Calculated properties

At the DFT (r2SCAN) level, TiTa₄Nb₃ intermetallic (space group Pmmm, orthorhombic) shows a resistivity × MFP, worst axis of 10.4 ×10⁻¹⁶ Ω m².